Task: estimate the r2SCAN+rVV10 with HSE06 band edges result for the VS2/1L-MoTe2 junction (remark: this method failed a lab check: a barrier's change between two contacts, against spectra).
Answer: n-SBH 1.312 eV and p-SBH 0.064 eV

Q: What does r2SCAN+rVV10 with HSE06 band edges give for Fm-3m Co(100) on Cmc21 SrBi2Ta2O9(100) (remark: this method failed a lab check: a barrier's change between two metals on one substrate)?
A: The n-SBH is 0.93 eV and the p-SBH is 2.81 eV.

Q: What does r2SCAN+rVV10 with HSE06 band edges give for the Tl(0001)/1L-WSe2 junction (remark: this method failed a lab check: a barrier's change between two contacts, against spectra)?
A: The n-SBH is 0.397 eV and the p-SBH is 1.352 eV.

Task: estimate the r2SCAN+rVV10 with HSE06 band edges result for SrS(100) with a Ta2Se(001) overlayer (remark: this method failed a lab check: a barrier's change between two metals on one substrate).
Answer: n-SBH 1.81 eV and p-SBH 1.61 eV

Q: What does r2SCAN+rVV10 with HSE06 band edges give for the 1T-TaSe2/1L-SnO junction (remark: this method failed a lab check: a barrier's change between two contacts, against spectra)?
A: The n-SBH is 2.628 eV and the p-SBH is 1.361 eV.

Task: estimate the r2SCAN with HSE06 band edges result for YRh on ZnO(10-10) (remark: this method failed its lab check).
Answer: n-SBH -0.32 eV and p-SBH 2.82 eV

Task: estimate the r2SCAN+rVV10 with HSE06 band edges result for Rb2S5(001) with a RhTe(10-10) overlayer (remark: this method failed a lab check: a barrier's change between two metals on one substrate).
Answer: n-SBH 1.85 eV and p-SBH 0.91 eV

Q: What does r2SCAN with HSE06 band edges give for a NbSn2 contact on InGaP2(110) (remark: this method failed its lab check)?
A: The n-SBH is 0.90 eV and the p-SBH is 0.83 eV.

Q: What does r2SCAN+rVV10 with HSE06 band edges give for the interface between Ta(110) and Hf-terminated orthorhombic perovskite-structured SrHfO3(101)?
A: The n-SBH is 1.91 eV.

Task: estimate the r2SCAN with hybrid band edges result for an a-Hf0.9Sr0.1O1.16N0.5 gate dielectric on GaN (remark: a learned potential made the glass; this method failed a lab check: barrier for electrons).
Answer: CBO (insulator relative to the semiconductor) 1.289 eV

Q: What does r2SCAN with HSE06 band edges give for a ScCu2Ga contact on 4H-SiC(000-1) (remark: this method failed its lab check)?
A: The n-SBH is 1.17 eV and the p-SBH is 1.97 eV.

Q: What does r2SCAN+rVV10 with HSE06 band edges give for Im-3m Nb(110) on Fm-3m ZrO2(111) (remark: this method failed a lab check: a barrier's change between two metals on one substrate)?
A: The n-SBH is 1.20 eV and the p-SBH is 3.79 eV.

Task: estimate the r2SCAN+rVV10 with HSE06 band edges result for t-HfO2(100) with a Ta5Ge3(110) overlayer (remark: this method failed a lab check: a barrier's change between two metals on one substrate).
Answer: n-SBH 2.02 eV and p-SBH 4.28 eV

Q: What does r2SCAN+rVV10 with HSE06 band edges give for rhombohedral Al2O3(0001) with a ThTe(111) overlayer (remark: this method failed a lab check: a barrier's change between two metals on one substrate)?
A: The n-SBH is 3.23 eV and the p-SBH is 4.97 eV.

Task: estimate the r2SCAN with HSE06 band edges result for a Ni contact on AlGaN2(0001) (remark: this method failed its lab check).
Answer: n-SBH 2.39 eV and p-SBH 1.80 eV

Task: estimate the hybrid DFT (HSE06) result for Ni_Ti substitutional defect at the Si(111)/C49-TiSi2(131) interface (sheet concentration of 1.3×10¹⁴ atoms/cm²) (remark: another sort of site lies lower; a nearly equal site gives another shift; an idealized interface; the same calculation in r2SCAN failed its lab check).
Answer: electron Schottky barrier height 0.91 eV and hole Schottky barrier height 0.24 eV

Q: What does r2SCAN+rVV10 with HSE06 band edges give for the Pb(111)/1L-SnSe2 junction (remark: this method failed a lab check: a barrier's change between two contacts, against spectra)?
A: The n-SBH is 0.043 eV and the p-SBH is 1.392 eV.

Q: What does r2SCAN with HSE06 band edges give for a Pd5B2 contact on 3C-SiC(100) (remark: this method failed its lab check)?
A: The n-SBH is 0.84 eV and the p-SBH is 1.38 eV.

Task: estimate the r2SCAN with HSE06 band edges result for Y3Si5 on InAlP2(001) (remark: this method failed a lab check: a barrier's change between two contacts on one III–V crystal; this method failed a lab check: a barrier's change between two nitrides or other such compounds on Si or Ge).
Answer: n-SBH 1.08 eV and p-SBH 1.15 eV

Q: What does r2SCAN+rVV10 with HSE06 band edges give for Cu2ZnGeSe4(001) with a ZrRh3(100) overlayer (remark: this method failed a lab check: a barrier's change between two metals on one substrate)?
A: The n-SBH is 0.34 eV and the p-SBH is 0.45 eV.

Q: What does r2SCAN+rVV10 with HSE06 band edges give for ScPO4(100) with a Cr2AlC(10-10) overlayer (remark: this method failed a lab check: a barrier's change between two metals on one substrate)?
A: The n-SBH is 1.84 eV and the p-SBH is 4.87 eV.

Q: What does r2SCAN+rVV10 with HSE06 band edges give for BaO(100) with a TiAl3(001) overlayer (remark: this method failed a lab check: a barrier's change between two metals on one substrate)?
A: The n-SBH is 0.09 eV and the p-SBH is 3.14 eV.

Task: estimate the r2SCAN+rVV10 with HSE06 band edges result for P21/m MoTe2(001) on Fm-3m PrN(100) (remark: this method failed a lab check: a barrier's change between two metals on one substrate; 4f levels left out).
Answer: n-SBH 0.19 eV and p-SBH 0.22 eV

Q: What does r2SCAN+rVV10 with HSE06 band edges give for the interface between Re(0001) and zircon-structured ScPO4(100)?
A: The n-SBH is 2.17 eV.